First-principles data

[AMSET (r²SCAN's bands fitted to HSE06's, with spin-orbit coupling)] Ba1 O12 Pb3 Ti4 in I4mm, tetragonal, temperature: 300, bands: hse06, carriers: holes, doping: 19: p-type Seebeck coefficient S (10¹⁹ cm⁻³, 300 K, AMSET) = 185 μV K⁻¹, AMSET power factor S²σ at optimal hole doping at 300 K = 4.2 μW/(cm K²), p-type zT_max at 300 K for an assumed κ_lat = 0.11
[AMSET (r²SCAN's bands fitted to HSE06's, with spin-orbit coupling)] Be4 Se5 Zn1 in Imm2, orthorhombic, temperature: 300, bands: hse06, carriers: holes, doping: 19: p-type Seebeck coefficient S (10¹⁹ cm⁻³, 300 K, AMSET) = 262 μV K⁻¹, AMSET power factor S²σ at optimal hole doping at 300 K = 10.6 μW/(cm K²), p-type zT_max at 300 K for an assumed κ_lat = 0.23
[AMSET in r²SCAN with spin-orbit coupling] Bi1 Li1 Te2 in R-3m, rhombohedral, temperature: 300, carriers: holes, doping: 19: p-type Seebeck coefficient S (10¹⁹ cm⁻³, 300 K, AMSET) = 255 μV K⁻¹
[AMSET (r²SCAN's bands fitted to HSE06's, with spin-orbit coupling)] PdGeS3 in C2/m, temperature: 300, bands: hse06, carriers: holes, doping: 19: p-type Seebeck coefficient S (10¹⁹ cm⁻³, 300 K, AMSET) = 488 μV K⁻¹